- In2AlGaSe6 [P1]: hybrid DFT (HSE06) theoretical band gap 1.93 eV
- monoclinic NbRu2Pt [C2/m]: vdW-DF3-opt1 theoretical band gap 0.00 eV
- rhombohedral Mg5SSe4 [R3m]: DD-RSH-CAM theoretical band gap 4.47 eV
- hexagonal La2O3 [P-3m1]: r²SCAN+rVV10 theoretical band gap 4.17 eV [observed: band gap 5.5 eV]